Computed values

1. Li2Cu9NiGa4S16 in I-42m, wavelength: 555, thickness: 200: r2SCAN, from the optical spectrum free-carrier plasma frequency ω_p 2.33 eV
2. CuIn3P2Te2 in P-4m2: HSE theoretical band gap 0.81 eV
3. La2InGaO6 in P21/c: HSE theoretical band gap 4.91 eV
4. Ca2PbH in P4/nmm: LDA magnetic moment per atom 0.00 μ_B/atom